Computed values

r2SCAN+U run on Li₂Tl₂NiF₆ (No. 166) finished: distance to the next valence band of its spin = 0.01 eV
r2SCAN+rVV10 run on OsOCl₃ (No. 136) finished: distance to the next valence band of its spin = 0.00 eV
r2SCAN+U run on KFe(HPO3)2 (P63mc) finished: distance to the next valence band of its spin = 0.00 eV
r2SCAN+U run on Mn₂Ti₃Sb(PO₄)₆ (No. 146) finished: distance to the next valence band of its spin = 0.87 eV, distance to the valence top of the other spin = 0.86 eV
r²SCAN run on GdBi₂O₄F (No. 123) finished: distance to the next valence band of its spin = 0.17 eV
r²SCAN run on AmVO₄ (No. 70) finished: distance to the next valence band of its spin = 0.05 eV
r²SCAN run on Gd₂SnS₅ (No. 55) finished: distance to the next valence band of its spin = 0.16 eV
r²SCAN run on CuCdNp2O8 (Cmmm) finished: distance to the next valence band of its spin = 0.01 eV